crystal; space group; system; expt.; method; remark; result
AuAlS2; P42/m; -; -; RPA@r2SCAN; -; formation energy -0.8 eV/atom
InGaAsSb; Pmmn; -; -; N12; -; volume 22 Å³/atom
BiHfCa2O6; #146; -; -; rMS-RPBEl; -; density of states within about 0.2 eV of the Fermi level 0.367 states/eV per atom
rock-salt ZnS; Fm-3m; -1.6% biaxial strain in the (001) plane; unstrained ZnS (zinc blende, F-43m): band gap = 3.7 eV; HSE06; doubtful; theoretical smallest direct gap 3.310 eV
Ga3Y; #139; -; -; optB88-vdW; -; theoretical band gap 0.0 eV
ordered Al0.5Ga0.5S; #8; -; -; LDA; -; hole mass (harmonic mean over directions) 0.601 m_e
CdPbAs2; Amm2; -; -; r²SCAN; -; "density 6.455 g/cm³; mean distance to the nearest neighbour 2.662 Å; lattice constant a 8.846 Å; lattice constant b 8.785 Å; lattice constant c 12.43 Å; mean distance from the Pb site to its 4 nearest neighbours 2.756 Å"
Rh7Zn; Fm-3m; -; -; N12; -; "density of states within about 0.2 eV of the Fermi level 1.230 states/eV per atom; shear modulus (Hill average) 126.5 GPa; Young's modulus (Hill average) 324.6 GPa; elastic constant C11 365.2 GPa; elastic constant C12 190.9 GPa; elastic constant C44 162.5 GPa"